We ran GW (G₀W₀@PBE) on ScBi2AlO6 (R3) and found that its theoretical smallest valence-to-conduction band gap at the same k-point is 3.924 eV.
When ZrWC2 (P-6m2) ((0001) in-plane biaxial strain of +2.4%, no out-of-plane cell relaxation) is calculated with LDA, the theoretical E_gap is 0.00 eV.